Calculations on Ag5Pd7 in Pmm2, #25 with optPBE-vdW yield a N(E) within ~0.4 eV of EF of 0.833 states/eV per atom.